DFT-r2SCAN run on FeNi14P (P4/mmm) finished: magnetic moment at the Fe site = 3.11 μ_B, magnetic moment at the P site = 0.05 μ_B